{"formula": "BaNi2Si", "sg": "R-3m", "case": "(11-20) surface, 12.0 Å film", "xc": "DFT (PBEsol)", "surface energy σ [J/m2]": 1.1}